Calculated properties

Crystal & Space group & Method & Hole-band spin splitting [meV] & Spin-splitting parameter α of the valence band [eV Å] & Conduction-band spin splitting Δc [meV] & Linear spin-splitting coefficient of the conduction band [eV Å] \\
\hline
MgSbO2Br & P21/m & r2SCAN + SOC & 0.00 & 0.00 & 0.00 & 0.00 \\
tetragonal HfF₄ & - & r2SCAN + SOC & 0.00 & 0.00 & 0.00 & 0.00 \\
In₂TlIO₈ & Cmmm, no. 65 & r2SCAN + SOC & 0.00 & 0.00 & 0.00 & 0.00 \\
C₁₀H₁₀BrNO₃S & P-1, no. 2 & r2SCAN + SOC & 0.00 & 0.00 & 0.00 & 0.00 \\